Computed values

| Compound | System | Method | Shortest bond from adsorbate N to surface Cu [Å] |
|---|---|---|---|
| di-sec-butylamine adsorbed on bare Cu(111) | undissociated, 0.67 molecules/nm² | rev-vdW-DF2 | 2.23 |